Computed values

Crystal  System  Method  Remark  Result
wurtzite ZnO with Na on 4.17% of the cation sites and Y on 4.17% of the cation sites  stress-free, one quasi-random Zn44Na2Y2O48 cell  PBEsol  not checked against measurements  static permittivity perpendicular to c (at fixed strain) 9.71; static permittivity along c (at fixed strain) 11.24
clean TiN(100)  reaction [Cl]* + Ru(EtCp)2 → EtCp* + [Cl]Ru(EtCp) (Ru(EtCp)2 = bis(ethylcyclopentadienyl)ruthenium) at a full inhibitor layer of chlorotrimethylsilane (bound by SiMe3Cl → SiC3H9* + Cl*; 2.2 per nm²), less one molecule per cell,, cell footprint 1.78 nm²  optB88-vdW//r2SCAN+rVV10  not checked against measurements  reaction energy (from the separated reactants to the separated products) 1.83 eV
reduced-density amorphous InGaZnO4 (ρ = 4.75 g cm⁻³)  Zn atom (bonded to 3 O; to 4 O without the defect; 3.85 Å from the defect) at an O vacancy (charge 0; the missing O was bonded to 1 In and 3 Zn; nearest metals Zn at 1.6 Å, In at 1.6 Å, Zn at 2.3 Å, Zn at 3.0 Å and Zn at 3.1 Å)  r²SCAN  such values missed their lab check; a learned potential made the glass; includes a lasting rearrangement of the glass  quadrupole coupling C_Q of ⁶⁷Zn 61.5 MHz; field-gradient asymmetry η 0.15
CHCHCCCH(ads) on NiSi(111) with Ni/Si termination  -  optB88-vdW//rev-vdW-DF2  the same calculation in rev-vdW-DF2 missed its lab check  formation energy (against CH4(g) and H2(g)) 5.91 eV
EtOH adsorbed on bare anatase TiO2(101)  coverage 0.86 per nm², intact  r2SCAN+rVV10  -  adsorption energy (negative if bound) -1.23 eV
the aqueous equilibrium [Mg(H2O)6]²⁺ + C6H5O7³⁻ ⇌ [Mg(C6H5O7)(H2O)3]⁻ + 3 H2O  ligand, in any protonation state: citrate  r2SCAN-D4/SMD//B3LYP-D4 with no outer waters  the same calculation in ωB97M-V/SMD missed its lab check; the method's mean absolute error on like measurements is 8.8 log units  log10 of the binding constant at 25 °C 17.5
m-ZrO2  missing Zr atom, total magnetic moment 1 μB for q = -1 and 0 μB for q = -2, metastable configuration at q = -1  DD-r2SCAN  one charge is never the lowest (negative U); such values missed their lab check  relaxation energy (charge -1, from the geometry of charge -2) 1.58 eV; Huang Rhys factor (charge -1, from the geometry of charge -2) 51; effective phonon energy (charge -1, along the -1/-2 configuration coordinate) 27 meV; relaxation energy (charge -2, from the geometry of charge -1) 1.65 eV; Huang Rhys factor (charge -2, from the geometry of charge -1) 43; effective phonon energy (charge -2, along the -1/-2 configuration coordinate) 34 meV
reaction Cu(hfac)(vtms)(g) + 3 Al(C2H5)3(g) → CuAl2(s) + Al(C2H5)2(hfac)(g) + vtms(g) + 7 C2H4(g) + 7/2 H2(g)  hfac: hexafluoroacetylacetonate, vtms: vinyltrimethylsilane, SiC5H12  r2SCAN+rVV10//rev-vdW-DF2  this method missed its lab check, putting depositions too far uphill  electronic reaction energy 4.37 eV; reaction free energy with each gas at 1 bar (200 °C) -1.82 eV; reaction free energy with each gas at 1 bar (300 °C) -2.90 eV; reaction free energy with each gas at 1 bar (400 °C) -3.98 eV